First-principles data

Compound & Symmetry & System & Theory & Remark & Result \\
\hline
tetragonal Zn3STe2 & I-4m2, #119 & - & Stillinger-Weber (force field) & - & bulk modulus 77 GPa \\
Al3GaSb4 & P-43m & - & PBE & - & volume 30.2 Å³/atom \\
monoclinic Zn3AlGaO6 & Pm, #6 & - & PBE & - & hole mass (harmonic mean over directions) 1.118 m_e; energy of mixing from Zn3Ga2O6 and Zn3Al2O6 in the R3m structure 0.779 meV/atom \\
2H-TaS2 & P63/mmc & sheet, 2 layers & PBE+D3(BJ) & - & mean distance to the nearest neighbour 2.468 Å; height between the outermost atoms 9.027 Å; mean spacing of the layers 5.886 Å \\
cubic Ni2AuSn & Fm-3m, #225 & - & PET-OMat-S (machine-learned potential) & - & shear modulus (Hill average) 21.83 GPa; Young's modulus (Hill average) 62.38 GPa; elastic constant C11 149.0 GPa; elastic constant C12 144.1 GPa; elastic constant C44 61.53 GPa \\
CdBe4Se5 & I-4m2 & (100) surface, 7.4 Å film & LAK & - & ionization energy 5.39 eV \\
cubic CoNi3Si8 & Pm-3m, #221 & Co_i[0] defect, supercell size: 24 atoms & LDA & - & density of states within about 0.4 eV of the Fermi level 0.227 states/eV per atom \\
tetragonal In2AlAs3 & I-4m2, #119 & Se_As defect (next to 2 Al and 2 In), 1 out of 15 & MACE-MPA-0 (machine-learned potential) & - & substitution energy -0.18 eV \\
CdI2-type hafnium disulphide & - & freestanding sheet, 4 ML & PBE0@PBE & - & electron affinity 4.48 eV \\
rhombohedral LiSbTe2 & R-3m, #166 & (11-20) surface, 8.5 Å thick layer & PBE & doubtful: it includes the strain energy of another functional's geometry & surface energy 0.22 J/m2 \\
tetragonal In2TeSe & P4/mmm, #123 & - & PBEsol & - & density of states within about 0.4 eV of the Fermi level 0.385 states/eV per atom; shear modulus (Hill average) 23.82 GPa; Young's modulus (Hill average) 62.06 GPa; energy of mixing from InTe and InSe in the Fm-3m structure 26.27 meV/atom; Poisson's ratio (Hill average) 0.303; longitudinal speed of sound in a polycrystal 3.542 km/s \\
1T-nickel ditelluride & - & Pb_Ni defect, 1 out of 9 & PBEsol & - & density of states within about 0.4 eV of the Fermi level 0.576 states/eV per atom \\
orthorhombic titanium orthosilicate & Cmmm, #65 & (100) surface, 6.3 Å thick layer & PBE & - & surface energy 0.34 J/m2 \\
cubic LuNiP & F-43m, #216 & (110) surface, 6.1 Å thick layer & PBEsol & - & surface energy 1.71 J/m2 \\
tetragonal La4BiSb & I4mm, #107 & - & PBE & - & lattice constant a 4.690 Å; lattice constant c 18.40 Å; density 7.274 g/cm³; mean distance to the nearest neighbour 3.348 Å; shortest distance between two atoms 3.316 Å \\
rock salt lithium chloride & - & (110) surface, 14.3 Å thick layer & PBE+D3 & - & ionization energy 6.79 eV \\